First-principles data

[PET-MAD-S 1.6 (machine-learned potential)] Cs3KGaI5 (space group P1): ΔEf = -1.6 eV atom⁻¹
[PBEsol] In4PAs3 (space group P3m1): ΔEf = -0.2 eV atom⁻¹